## tantalum disulphide, 2D sheet, 180°-twisted bilayer with S in the hollow position
DFT (PBEsol) results
density of electronic states g(E) within roughly 0.2 eV on either side of the Fermi level: 0.723 states/eV per atom

## niobium(IV) sulfide, 2D sheet, parallel-stacked bilayer, S on top of S
rev-vdW-DF2 results
density of electronic states g(E) within roughly 0.2 eV on either side of the Fermi level: 0.889 states/eV per atom
binding energy per unit area between the two layers: 0.276 J/m²

## HfSTe, sheet, two layers, parallel, Te over Hf
DFT (PBE) results
density of electronic states g(E) within roughly 0.2 eV on either side of the Fermi level: 0.165 states/eV per atom